compound & symmetry & case & theory & remark & surface energy [J/m²] \\
\hline
(11$\bar{2}$0)-oriented trigonal SrFeO$_{6}$I surface & P312, No. 149 & film 5.2 angstroms in thickness & HSE06 hybrid DFT & not the ground state & 1.20 \\